With r2SCAN on HSE06 geometries, we obtain for the lanthanum-silicon pair (LaHf–SiHf) in orthorhombic hafnium oxide (Pca21) (charge 0, spin 1/2, about C1 symmetry, nucleus: Hf with 7 O at 2.05 to 2.23 Å, 2.23 Å from the atom with the most spin) (remark: a lower, rearranged state exists; the electron may be partly the host's own) a N↑ − N↓ in the atom's Voronoi cell of -0.010 electrons.

Calculations on the silicon-yttrium pair (SiHf–YHf) in hafnon (hafnium silicate) (charge -2, spin 1/2, about C1 symmetry, nucleus: Hf with 8 O at 2.03 to 2.31 Å, 3.45 Å from the atom with the most spin) with r2SCAN on HSE06 geometries yield a N↑ − N↓ in the atom's Voronoi cell of 0.001 electrons.

Calculations on the hafnium-oxygen pair (Hf_La–O_i) in A-type lanthanum oxide (charge +2, spin 1/2, about C1 symmetry, nucleus: La with 8 O at 2.34 to 3.03 Å, 2.77 Å from the atom with the most spin) with DD-PBE0 on HSE06 geometries yield a N↑ − N↓ in the atom's Voronoi cell of -0.006 electrons.

Calculations on a substitutional silver impurity at the silicon site (AgSi) in 3C-silicon carbide (3C polytype, charge +1, spin 1, about C3v symmetry, nucleus: Si with 4 C at 1.87 to 1.89 Å, 3.76 Å from the atom with the most spin, mean of 3 alike) with r2SCAN on HSE06 geometries yield a N↑ − N↓ in the atom's Voronoi cell of 0.004 electrons.

With HSE06, we obtain for the phosphorus–vacancy pair (E center) (PGe–VGe) in alpha-germanium (at the measured lattice, charge 0, spin 1/2, about Cs symmetry, nucleus: Ge with 4 Ge at 2.45 to 2.46 Å, 4.16 Å from the atom with the most spin) (remark: probably depends on the cell's size; sensitive to the k-mesh) a N↑ − N↓ in the atom's Voronoi cell of 0.035 electrons, a s-orbital spin population in the atom's PAW sphere of 0.002 electrons, a p-projected spin magnetization within the atom's PAW sphere of 0.020 electrons and a d-orbital spin population in the atom's PAW sphere of 0.001 electrons.

With r2SCAN on HSE06 geometries, we obtain for Ga on Si's site next to a vacancy of Si in zinc-blende SiGe (F-43m) (an ordered alloy, charge 0, spin 1/2, about C1 symmetry, nucleus: Si with 4 Ge at 2.39 to 2.41 Å, 2.4 Å from the atom with the most spin) a N↑ − N↓ in the atom's Voronoi cell of 0.040 electrons.

Calculations on Si on Y's site next to a vacancy of O in cubic Y2O3 (Ia-3) (charge 0, spin 1/2, on the Y site with 6 O at a mean 2.28 Å, about C1 symmetry, nucleus: Y with 5 O at 2.14 to 2.36 Å, 3.83 Å from the atom with the most spin) with DD-PBE0 on HSE06 geometries (remark: this charge is never the stable one) yield a N↑ − N↓ in the atom's Voronoi cell of 0.044 electrons.

With PBEsol on HSE06 geometries, we obtain for W on Ga's site in wurtzite GaN (P63mc) (charge +1, spin 1, about C3v symmetry, nucleus: W with 4 N at 1.98 to 2.03 Å, part of the defect and with the most spin) a N↑ − N↓ in the atom's Voronoi cell of 1.331 electrons.

Calculations on the nitrogen-nitrogen pair (NO–NO) in anatase (titanium dioxide) (charge +1, spin 1/2, about Cs symmetry, nucleus: Ti with 5 O at 1.93 to 2.01 Å and 1 N at 2.05 Å, 2.05 Å from the atom with the most spin) with PBEsol on HSE06 geometries (remark: this charge is never the stable one) yield a N↑ − N↓ in the atom's Voronoi cell of 0.147 electrons.

Calculations on the oxygen-zirconium pair (ON–ZrAl) in wurtzite aluminum nitride (P63mc) (charge +1, spin 1/2, about Cs symmetry, nucleus: Zr with 4 N at 2.04 to 2.69 Å and 1 O at 2.20 Å, part of the defect and with the most spin) with DD-PBE0 on HSE06 geometries yield a N↑ − N↓ in the atom's Voronoi cell of 0.644 electrons.

Calculations on the scandium-titanium pair (ScHf–TiHf) in ordered Hf0.5Zr0.5O2 (Pc) (polar orthorhombic phase, Hf and Zr in alternate (001) planes, charge 0, spin 1/2, about C1 symmetry, nucleus: Zr with 7 O at 2.03 to 2.26 Å, 3.16 Å from the atom with the most spin) with r2SCAN on HSE06 geometries (remark: a lower, rearranged state exists) yield a N↑ − N↓ in the atom's Voronoi cell of -0.004 electrons.

Calculations on the carbon-vacancy pair (CN–VB) in cubic boron nitride (charge 0, spin 1, about C3v symmetry, nucleus: B with 4 N at 1.53 to 1.58 Å, 1.53 Å from the atom with the most spin, mean of 3 alike) with r2SCAN on HSE06 geometries yield a N↑ − N↓ in the atom's Voronoi cell of -0.008 electrons.

Calculations on the silver-hydrogen pair (Ag_Si–H_i) in diamond cubic silicon (Fd-3m) (charge 0, spin 1, about C3v symmetry, nucleus: Si with 4 Si at 2.34 to 2.36 Å, 5.81 Å from the atom with the most spin, mean of 3 alike) with HSE06 (remark: not fully relaxed) yield a N↑ − N↓ in the atom's Voronoi cell of 0.011 electrons, a s-orbital spin population in the atom's PAW sphere of 0.001 electrons and a p-projected spin magnetization within the atom's PAW sphere of 0.004 electrons.

Calculations on the tantalum-zinc pair (TaSn–ZnSn) in rutile tin dioxide (charge 0, spin 1/2, about Cs symmetry, nucleus: Sn with 6 O at 2.01 to 2.08 Å, 4.7 Å from the atom with the most spin) with HSE06 yield a N↑ − N↓ in the atom's Voronoi cell of 0.000 electrons.

With HSE06, we obtain for the hafnium-silicon pair (HfSi–SiN) in β-silicon nitride (charge 0, spin 1/2, on the N site with 3 Si at a mean 1.74 Å, about C1 symmetry, nucleus: Si with 4 N at 1.71 to 1.73 Å, 5.14 Å from the atom with the most spin) a N↑ − N↓ in the atom's Voronoi cell of 0.004 electrons, a s-orbital spin population in the atom's PAW sphere of 0.001 electrons, a p-projected spin magnetization within the atom's PAW sphere of 0.002 electrons and a d-orbital spin population in the atom's PAW sphere of 0.001 electrons.

With DD-PBE0 on HSE06 geometries, we obtain for the aluminum-titanium pair (AlGa–TiGa) in β-gallium oxide (C2/m) (charge 0, spin 1/2, on the Ga site with 6 O at a mean 2.00 Å and the Ga site with 6 O at a mean 2.00 Å, about C1 symmetry, nucleus: Ga with 4 O at 1.83 to 1.87 Å, 3.29 Å from the atom with the most spin) a N↑ − N↓ in the atom's Voronoi cell of 0.003 electrons.